Calculated properties

Formula; Symmetry; Functional; Result
Ba2PdZn3Ga4; P-4m2; DFT-r2SCAN; "states at the Fermi level per eV per atom of its element (Ba 5d) 0.54; states at the Fermi level per eV per atom of its element (Pd 4d) 0.21; states at the Fermi level per eV per atom of its element (Zn 3d) 0.013; states at the Fermi level per eV per atom of its element (Ga 4s) 0.046; states at the Fermi level per eV per atom of its element (Ga 4p) 0.48"
CLa₆S₂Se₃; C2/m, #12; r2SCAN+rVV10; "states at the Fermi level per eV per atom of its element (La 5d) 0.60; states at the Fermi level per eV per atom of its element (La 4f) 0.11; states at the Fermi level per eV per atom of its element (C 2p) 0.081; states at the Fermi level per eV per atom of its element (Se 4p) 0.063; states at the Fermi level per eV per atom of its element (S 3p) 0.040"